Simulation summary

With HSE03, we obtain for La2Y2O in #123 a mean density of states in a window of roughly ±0.4 eV centred on E_F of 0.841 states/eV per atom.
With r²SCAN, we obtain for Ti2As in #139 a volume of 16 Å³ per atom.
Calculations on a neutral vacancy on the Sb sublattice (site 2 of 6) in In3Ga4AsSb6 in #1 (28-atom supercell, elemental reference states) with PET-OMAD-S (machine-learned potential) yield a defect formation energy of 2.0 eV.
With PBEsol, we obtain for the (100) surface of Cs4RhO4 in I4/m (8.6 Å film) (remark: not the ground state) a specific surface energy of 0.3 J/m².
Calculations on a (010)-oriented surface of beta-YF3-type ytterbium fluoride (13.5 Å thin film) with PBEsol (remark: 4f levels left out) yield an electron affinity of 2.3 eV.
Calculations on ScHfCoZn in #99 with r²SCAN yield a ΔH_f of -0.4 eV atom⁻¹.
Calculations on an In dopant on a Hg site in CsNaHgS2 in #67 (substitution level 1/6) with MS0 yield a total magnetic moment per cell of 1 μB and a largest local magnetic moment (spin contribution) of 0.250 μB.
Calculations on a neutral vacancy on the Cu sublattice (next to 8 Cu) in RuNiCu9Al in #156 (36-atom supercell, elemental reference states) with optB88-vdW (remark: doubtful: it includes the strain energy of another functional's geometry) yield a defect formation energy of 0.5 eV.
With rMS-RPBEl, we obtain for a (100)-oriented surface of ordered CdS0.5Se0.5 in #59 (7.8 Å thin film) an electron affinity of 4.6 eV.
Calculations on UPt in #63 with PBEsol+SOC (remark: doubtful: differences from other cells or methods may come from unequal k-meshes, smearings or other settings) yield a maximum absolute m_orb over all atomic sites of 0.352 μB.
Calculations on CoNiW2P4 in #164 with HSE06 yield a mean density of states in a window of roughly ±0.4 eV centred on E_F of 0.226 states/eV per atom.
With HSE06, we obtain for a (110)-oriented surface of HfZr3NbN5 in #107 (6.8 Å thin film) an electron work function of 2.1 eV.
Calculations on the (11-20) surface of CaAg2S2 in P-3m1 (10.3 Å film) with r2SCAN+SOC yield a computed electronic band gap of 1.3 eV.
Calculations on CuPN2 in I-42d with PBE0 yield a computed largest energy gap near the Fermi level of 4.041 eV and a computed energy gap between occupied and unoccupied states of 4.041 eV.
With SCAN, we obtain for a neutral N vacancy in a sheet of PdN2O6 (36-atom cell) a total magnetic moment per cell of 1 μB and a largest local magnetic moment (spin contribution) of 0.357 μB.
Calculations on a (010)-oriented surface of Co3PdNi6 in #11 (3.5 Å thin film) with HSE06 yield a computed electronic band gap of 0.0 eV.
Calculations on Zn substituting for Ni (site 3 of 4) in Fe3Co2Ni7 in Pm (1 in 14) with PBEsol yield a substitution energy of 0.0 eV.
Calculations on cubic titanium trialuminide with HSE06 yield a computed electronic band gap of 0.0 eV. Experiment gives TiAl3 (phase not stated) a band gap of 0 eV (metallic, no gap).
Calculations on a neutral N self-interstitial in CrMoCN in #164 (32-atom supercell) with PBEsol yield a mean density of states in a window of roughly ±0.4 eV centred on E_F of 0.367 states/eV per atom.
With r²SCAN, we obtain for a Se dopant on a N site (site 2 of 2) in AuAgC4N4 in #13 (substitution level 1/16) a lattice parameter a of 6.379 Å, a length of lattice vector b of 4.948 Å, a c-axis length of 13.19 Å, a ⟨d_NN⟩ at the dopant site of 1.719 Å and a ΔV/V (per-atom volumes) of 1.489 %.
With r²SCAN, we obtain for a neutral vacancy on the Y sublattice (next to 6 Ga, 1 Pd and 7 Pt) in Y2Pt3PdGa2 in #156 (32-atom supercell) a mean density of states in a window of roughly ±0.4 eV centred on E_F of 0.445 states/eV per atom.
Calculations on Ta2CrSe6 in #12 with PBEsol+DMFT yield a maximum long-time d-shell magnetic moment in the paramagnetic phase of 2.943 μB and a largest instantaneous d-shell magnetic moment of 3.239 μB.
With optB88-vdW, we obtain for BaPt3Cu2 in #191 a mean density of states in a window of roughly ±0.4 eV centred on E_F of 0.534 states/eV per atom.
With HSE06, we obtain for a Fe dopant on a Cd site in zinc-blende cadmium sulfide in #216 (substitution level 1/16) a computed energy gap between occupied and unoccupied states of 1.108 eV, a total magnetic moment per cell of 4 μB and a largest local magnetic moment (spin contribution) of 3.551 μB.